Simulation summary

isolated Nb adatom on Ir(111), unreacted with the surface; RPBE (remark: the same calculation in r2SCAN+rVV10 missed its lab check); adsorption energy relative to the isolated gas-phase atom (positive = exothermic): 6.58 eV
a single Bi adatom on hydroxylated α-Al2O3(0001), with 15.3 bridging OH per nm², unreacted with the surface; r2SCAN+rVV10 (remark: this method missed its lab check); adsorption energy relative to the isolated gas-phase atom (positive = exothermic): 0.29 eV
isolated Fe adatom on Mo(110), unreacted with the surface; RPBE (remark: the same calculation in r2SCAN+rVV10 missed its lab check); adsorption energy relative to the isolated gas-phase atom (positive = exothermic): 3.77 eV
isolated Nb atom on pristine W2N(001) (tetragonal, prototype β-Mo2N), unreacted with the surface; RPBE (remark: the same calculation in r2SCAN+rVV10 missed its lab check; rests on an intact structure that is metastable against reacting with the surface; the surface is metastable, as it has a lower form); adsorption energy relative to the isolated gas-phase atom (positive = exothermic): 5.04 eV
lone Fe ad-atom directly on AlN(10-10), with no layer in between, unreacted with the surface; DFT (PBEsol) (remark: the same calculation in r2SCAN+rVV10 missed its lab check); adsorption energy relative to the isolated gas-phase atom (positive = exothermic): 2.96 eV